Simulation summary

## Pb2 S1 Se1 Te2 in C2, no. 5
GGA-PBEsol results
lowest Γ-point phonon frequency excluding acoustic modes (imaginary reported as negative): -60.35 cm^-1

## alpha-Ti in P63/mmc
EAM (force field) results
lowest Γ-point phonon frequency excluding acoustic modes (imaginary reported as negative): 148.0 cm^-1

## ordered Hg0.4Zn0.6S in R3m, no. 160, -1% uniaxial strain along [11-20]
SevenNet-l3i5 (machine-learned potential) results
lowest Γ-point phonon frequency excluding acoustic modes (imaginary reported as negative): 24.36 cm^-1

## ScAg4Al in F-43m, on the lattice of ScCu4Al
HSE results
lowest Γ-point phonon frequency excluding acoustic modes (imaginary reported as negative): -96.55 cm^-1

## Ga6 In1 P7 in I-4m2, no. 119
GFN1-xTB (tight binding) results
lowest Γ-point phonon frequency excluding acoustic modes (imaginary reported as negative): 48.82 cm^-1

## η-Ti3N2 in R-3m
MACE-MPA-0 (machine-learned potential) results
lowest Γ-point phonon frequency excluding acoustic modes (imaginary reported as negative): 151.0 cm^-1

## ZrRuFeSn in F-43m, +1.6% uniaxial strain along [110]
r²SCAN results
lowest Γ-point phonon frequency excluding acoustic modes (imaginary reported as negative): 184.5 cm^-1

## As1 Ga1 In1 N1 in R3m, no. 160
N12 results
lowest Γ-point phonon frequency excluding acoustic modes (imaginary reported as negative): 32.93 cm^-1

## Ta4Cr3 in P6/mmm
HISS+SOC results
lowest Γ-point phonon frequency excluding acoustic modes (imaginary reported as negative): 89.96 cm^-1

## Ag2 Ga1 In1 O4 in Pmma, no. 51
r²SCAN results
lowest Γ-point phonon frequency excluding acoustic modes (imaginary reported as negative): 28.02 cm^-1

## As2 In5 P1 Sb2 in R3m, no. 160
PET-MAD-S 1.6 (machine-learned potential) results
remark: metallic, and in good metals electrons carry most of the heat; the lattice part leaves out scattering by electrons, so may be too high
lowest Γ-point phonon frequency excluding acoustic modes (imaginary reported as negative): 28.14 cm^-1
average κ_L at room temperature: 10.19 W/m-K
phonon thermal conductivity perpendicular to the c-axis at room temperature: 11.04 W/m-K
orientation-averaged phonon thermal conductivity at room temperature for isotopically pure material: 10.22 W/m-K

## Hg3 Se7 Zn4 in I-4m2, no. 119
PET-OMAD-S (machine-learned potential) results
lowest Γ-point phonon frequency excluding acoustic modes (imaginary reported as negative): 22.14 cm^-1
average κ_L at room temperature: 1.822 W/m-K
phonon thermal conductivity perpendicular to the c-axis at room temperature: 2.189 W/m-K
orientation-averaged phonon thermal conductivity at room temperature for isotopically pure material: 1.839 W/m-K